La2O9Sc4 [C2/m] was studied in r2SCAN, where its ρ_calc equals 5.15 g/cm^3, its E_compound − E_competing phases equals 149 meV/atom and its E_coh per atom equals 6.98 eV/atom. AsF6Li [R-3] was studied in r²SCAN+rVV10, where its magnetization M equals 0.00 μB/atom.